Q: What does LDA give for GaScN$_2$ (R-3m) (remark: doubtful: it includes the strain energy of another functional's geometry)?
A: The energy per atom referenced to the P3m1 atomic arrangement is 7.479 meV per atom.